compound, symmetry, case, functional, density of states within about 0.4 eV of the Fermi level [states/eV per atom]
Y10BC, #10, 1 + 1 superlattice, r2SCAN-L, 1.398
YZrNi2Al, #44, -, PBEsol, 0.912
IrGa, #62, -, LAK, 0.473
Ga2GeTe, R-3m, -, WC, 0.467
IrRuO4, #14, 1 + 1 superlattice, PBEsol, 0.558
dinickel boride, #194, -, v2-sregTM, 0.592
InAlNSb, P-4m2, -, r2SCAN+rVV10, 0.247
VZnAlGa, #25, 4 + 4 superlattice, MS-PBEl, 0.539